Calculated properties

Formula	Case	Method	Remark	Result
decomposition of adsorbed RuH(PF$_{2}$)(PF$_{3}$)$_{2}$ to adsorbed RuH(PF$_{3}$)$_{2}$ and adsorbed PF$_{2}$ on the Ru(0001) surface	-	r²SCAN+rVV10//rev-vdW-DF2	this method puts whole depositions too far uphill; a bond is so stretched that an adsorbate may be little more than its pieces; a ligand is bound by another atom than usual	ΔE$_{rxn}$ (species adsorbed separately) 0.28 eV
CH$_{2}$CHCCH* dissociation to CH$_{2}$CHCC* + H* at the (321) surface of molybdenum	-	r²SCAN+rVV10//rev-vdW-DF2	not checked against measurements	ΔE$_{rxn}$ (species adsorbed separately) -0.19 eV
dissociation of adsorbed cyclo[CCHCHCHCHCH] into cyclo[CCCHCHCHCH]* and H* on Rh(111)	-	optB88-vdW//rev-vdW-DF2	not checked against measurements	ΔE$_{rxn}$ (species adsorbed separately) 0.28 eV
amorphous SiO$_{2}$ with 4.1×10¹⁴ OH/cm²	reaction O-H* + Hf(MeCp)2Me2 → O-Hf(MeCp)2Me* + CH4 (Hf(MeCp)2Me2 = dimethylbis(methylcyclopentadienyl)hafnium) at a full inhibitor layer of (dimethylamino)trimethylsilane (bound by SiMe3(NMe2) + H* → SiC3H9* + C2H7N; 2.8 per nm²), A = 1.45 nm² per cell	rev-vdW-DF2//r²SCAN+rVV10	not checked against measurements; a spectator ligand has slipped on or left its metal; one patch of a glass that a learned potential made; the slab has a lower form	reaction energy before product desorption, relative to the separated reactants 1.16 eV; reaction energy to the fully separated products, referenced to the separated reactants 0.72 eV
beta-Si$_{3}$N$_{4}$ (0001) with 6.0 OH and 6.0 NH groups per nm²	reaction Ru(dmbd)(CO)3 → Ru(dmbd)(CO)2* + CO (Ru(dmbd)(CO)3 = tricarbonyl(2,3-dimethylbutadiene)ruthenium), A = 1.50 nm² per cell	HSE06-D3(BJ)//r²SCAN+rVV10	not checked against measurements; the slab has a lower form	reaction energy before product desorption, relative to the separated reactants 0.62 eV; reaction energy to the fully separated products, referenced to the separated reactants 0.80 eV; product desorption energy 0.17 eV